Computed values

1. cubic Si(111) with a trigonal CuScS2(11-20) overlayer: r2SCAN+rVV10 with HSE06 band edges valence offset (film less substrate) -0.725 eV, conduction offset (film less substrate) 0.00784 eV